We ran DFT (PBE) on a sheet of tin diselenide (biaxial in-plane strain ε = -1.2%) (remark: without LO-TO splitting) and found that its top optical phonon is 256 cm⁻¹.

When LaAg (Pm-3m) is calculated with r²SCAN+rVV10, the energy of formation is -0.3 eV per atom.

When 4H-ZnS (P63mc) (+0.8% biaxial strain in the (10-10) plane) is calculated with DFT (LDA), the hole mass (harmonic mean over directions) is 0.418 m_e, the energy relative to the unstrained cell is 1.063 meV/atom and the mean in-plane stress, positive in tension is 1.122 GPa. As measured, unstrained ZnS (phase not stated) has a hole mass of 0.57 m_e (weighted average).

When WPb2 (P6_222) is calculated with DFT (LDA), the density of states at the Fermi level is 0.700 states/eV per atom.

When HfTa3Si4 (Pmm2) is calculated with DFT (PBEsol), the volume is 16 Å³ per atom.

We ran DFT (r2SCAN) on Rb2KMn3F9 (P6_3/mmc) and found that its net moment is 0.0 μB per atom.

We ran DFT (PBEsol) on Ti3Co3Ge2Si (P-6) and found that its lattice constant a is 6.040 Å, its lattice constant c is 3.729 Å, its density is 6.959 g/cm³ and its mean distance to the nearest neighbour is 2.400 Å.

We ran WC on Si2CGe (P-4m2) and found that its density of states within about 0.2 eV of the Fermi level is 0.125 states/eV per atom.

When W3Zr2N5 (R-3m) (in the unit cell of Nb3Zr2N5) is calculated with DFT (PBE), the mean distance to the nearest neighbour is 2.209 Å and the mean distance from the W site to its 6 nearest neighbours is 2.220 Å.

When CuAu-ordered GaAlAs2 (P-4m2) (uniaxial ε_[100] = +3%, ε⊥ = 0) is calculated with r²SCAN+D4, the mean electron mass is 0.16 electron masses.

We ran DFT (r2SCAN) on Na4Mn3FeO8 (P2/m) and found that its largest spin moment on one atom is 4.080 μB.

We ran PET-MAD-S 1.6 (machine-learned potential) on WReO6 (P4/mmm) and found that its bulk modulus is 240 GPa.